| Crystal | Case | Theory | Remark | Lower limit on log10 of the uptake rate on H-terminated Si normalized to that on SiO2 at 350 °C | Upper-bound log10 relative uptake rate on H-passivated Si with respect to SiO2 at 350 °C |
|---|---|---|---|---|---|
| dimerized Si(100) (2×1) with one Si-H bond on every dimer atom vs. a-SiO2 with [OH] = 4.1 nm⁻² | initial uptake of tricarbonyl(trimethylenemethane)ruthenium with no inhibitor, precursor pressure of 10 Pa | transition-state theory on r²SCAN+rVV10 (no better than guessing on published processes) | this method missed its lab check on sticking probabilities; first steps on ideal surfaces, not a film's selectivity; one patch of a glass that a learned potential made; the limits are for a further step that takes 1 s or no time; the reference surface relaxed to a lower form; the slab has a lower form; this approach missed its lab check on selectivity; uptake on H-terminated Si is rough | -6.1 | -2.8 |